Simulation summary

MgNi2 in P63/mmc; DFT (r2SCAN); resistivity–mean free path product along the worst axis: 13.8 ×10⁻¹⁶ Ω m²; spin polarization P of the electric current: 47 %
orthorhombic Rh$_{2}$Fe in Cmmm, #65; DFT (r2SCAN); resistivity–mean free path product along the worst axis: 20.5 ×10⁻¹⁶ Ω m²